Q: What does MACE-MPA-0 (machine-learned potential) give for HgCd2SSe2 (P3m1)?
A: The lowest zone-centre optic mode frequency (negative when imaginary) is -70.47 1/cm.

As measured, unstrained ZnS (phase not stated) has a band gap of 3.54 eV (300 K, direct).
Q: What does r2SCAN meta-GGA give for 10H-ZnS ((11-20) biaxial strain, ε = -1.5%)?
A: The calculated Eg is 2.76 eV.

Task: estimate the DFT (PBEsol) result for Na2SnTeO6 (#146) (uniaxial strain ∥ [0001]: +1%) (remark: without LO-TO splitting).
Answer: highest-frequency Γ mode without LO–TO splitting 649 1/cm

Task: estimate the DFT-LDA result for BaCaMgTe3 (#63) ((100) biaxial strain, ε = +1.5%).
Answer: calculated Eg 1.52 eV

Task: estimate the r2SCAN+D4 result for LiAg2BiCl6 (#146).
Answer: low-frequency dielectric constant 14.9

Q: What does SCAN+rVV10 give for Nb2Ti3Ir (R-3m)?
A: The V/N is 16.5 A^3/atom.

Q: What does r2SCAN meta-GGA give for CaCdZnS3 (#8)?
A: The V/N is 24.9 A^3/atom.

Task: estimate the DD-RSH-CAM result for SnSiO4 (#1).
Answer: calculated Eg 8.05 eV

Task: estimate the vdW-DF3-opt2 result for Pt2B (#194).
Answer: density of states N(E) averaged over approximately EF ± 0.2 eV 0.574 states/eV per atom

Q: What does HSE06 hybrid DFT give for HfV3S6 (#148)?
A: The ρ_calc is 4.464 g/cc, the average nearest-neighbor distance is 2.321 Å, the cell length a is 9.058 Å, the c is 16.45 Å and the average nearest-neighbor distance around V (CN = 9) is 2.578 Å.

Q: What does GAM give for BaS2 (#71) ((010) biaxial strain, ε = +2.4%)?
A: The strain energy Es is 5.399 meV atom⁻¹ and the average in-plane stress (tensile positive) is 1.131 GPa.

Task: estimate the r2SCAN meta-GGA result for Mg2In2O5 (#160).
Answer: lowest zone-centre optic mode frequency (negative when imaginary) 66.28 1/cm, average ε∞ 3.661, n∞ (orientational average) 1.913 and ne − no -0.060

Task: estimate the DFT (PBEsol) result for RbNaTeBr6 (#149).
Answer: modulus of rigidity (Hill average) 2.86 GPa, Hill Young's modulus EH 7.72 GPa, stiffness matrix element C11 15.62 GPa, stiffness matrix element C12 9.96 GPa and stiffness matrix element C13 6.87 GPa

Q: What does r2SCAN+SOC give for YRu2GeSi (I4mm) (+1% biaxial strain in the (001) plane) (remark: doubtful: the average over energy may be far from the value at the Fermi level itself, and can even change the other way)?
A: The density of states N(E) averaged over approximately EF ± 0.2 eV is 0.445 states/eV per atom.

Q: What does DFT (PBEsol) give for PbSc2SnO6 (#146) (remark: without LO-TO splitting)?
A: The highest-frequency Γ mode without LO–TO splitting is 654 1/cm.

Task: estimate the HSE03 result for FrOsF6 (#166).
Answer: bulk modulus B 11 GPa

Q: What does HSE06 hybrid DFT give for Cd3HgS2Se2 (R3m) (+2% biaxial strain in the (10-10) plane)?
A: The lowest zone-centre optic mode frequency (negative when imaginary) is 26.13 1/cm.

Task: estimate the RPA@PBEsol result for Cu3Ni (#166) (remark: doubtful: it includes the strain energy of another functional's geometry).
Answer: ΔHf 0.05 eV per atom

Q: What does DFT (PBEsol) give for Hf3ScTi4As4 (#107) (cell parameters taken from Hf3ScTi4P4)?
A: The lowest zone-centre optic mode frequency (negative when imaginary) is 106.8 1/cm.

Q: What does DFT (PBEsol) give for CdSn2Se2Te (#156) ((0001) biaxial strain, ε = -3%)?
A: The V/N is 25.9 A^3/atom.

Q: What does BEEF-vdW give for W2VMoC4 (#160)?
A: The ΔHf is 0.04 eV per atom.

Q: What does BLYP give for Rb3BrI2 (P-3m1)?
A: The orientationally averaged effective hole mass (harmonic average) is 1.621 m_e, the modulus of rigidity (Hill average) is 5.63 GPa, the Hill Young's modulus EH is 14.47 GPa, the stiffness matrix element C11 is 18.17 GPa and the stiffness matrix element C12 is 6.67 GPa.

Q: What does rev-vdW-DF2 give for Sc2CSb (#194)?
A: The calculated Eg is 0.00 eV.

Q: What does r2SCAN meta-GGA give for CaAgGaSe2S (#1)?
A: The ΔHf is -1.10 eV per atom.

Q: What does PET-OMat-S (machine-learned potential) give for HfPdAgSn (F-43m) (on the lattice of HfPdAgAl)?
A: The lowest zone-centre optic mode frequency (negative when imaginary) is 122.2 1/cm.

Q: What does HSE06+D3(BJ) give for ZrSeS4 (#10)?
A: The calculated Eg is 1.28 eV.

Task: estimate the DFT (PBEsol) result for orthorhombic SrCuO2 (remark: doubtful).
Answer: ΔHf -1.67 eV per atom

Task: estimate the DFT (PBEsol) result for HfZr2Co6Sn3 (#71).
Answer: lowest zone-centre optic mode frequency (negative when imaginary) 100.1 1/cm

Task: estimate the HSE06 hybrid DFT result for Ni2AuSn (#225).
Answer: density of states N(E) averaged over approximately EF ± 0.2 eV 0.356 states/eV per atom, mean Fermi speed 10.04 10⁵ m/s, modulus of rigidity (Hill average) 32.79 GPa, Hill Young's modulus EH 92.26 GPa, stiffness matrix element C11 178.9 GPa and stiffness matrix element C12 158.5 GPa

Task: estimate the GAM result for Rh4NiAu (P4/mmm) (remark: without LO-TO splitting).
Answer: highest-frequency Γ mode without LO–TO splitting 247 1/cm

Task: estimate the SevenNet-0+D3(BJ) (machine-learned potential) result for CB4Cl6O (#160).
Answer: lowest zone-centre optic mode frequency (negative when imaginary) -26.45 1/cm

In experiments on AlCl3 (hexagonal), the formation enthalpy is -704.2 kJ/mol (298 K).
Q: What does SCAN give for AlCl3 (R-3c) (remark: doubtful: it includes the strain energy of another functional's geometry)?
A: The ΔHf is -1.66 eV per atom.